Calculated properties

Formula	Space group	Case	experimental value	Functional	Result
1T-NiTe2	P-3m1	-	-	LDA	lowest optical phonon at the zone centre (negative if imaginary) 87.92 cm⁻¹
potassium lithium molybdate	Cm	-	-	HSE06@PBE	calculated smallest direct gap 5.878 eV
cubic SrTiO3	Pm-3m	-1.5% uniaxial strain along [001], other dimensions held	unstrained SrTiO3 (Pm-3m): smallest direct gap 3.74 eV (photoelectrolysis quantum efficiency)	GW (G₀W₀@PBE)	calculated smallest direct gap 3.681 eV
S2 Se2 Sn1 V1	P3m1	-	-	PBE+D3(BJ)	volume 21.1 Å³ per atom
Al1 La1 O6 Pb1 Ti1	F4̄3m	-	-	SCAN	hole mass (harmonic mean over directions) 0.912 m_e
ordered Sn₀.₂₅Si₀.₇₅C	P4̄3m	+1% uniaxial strain along [111]	-	GFN1-xTB (tight binding)	energy relative to the unstrained cell 1.282 meV/atom; uniaxial stress, positive in tension 3.512 GPa
barium monoferrite (BaFe₂S₄)	-	+0.8% biaxial strain in the (001) plane	-	MACE-MPA-0 (machine-learned potential)	energy relative to the unstrained cell 0.626 meV/atom; mean in-plane stress, positive in tension 0.585 GPa
Co2Cu3	R-3m	-	-	EAM (force field)	bulk modulus 140 GPa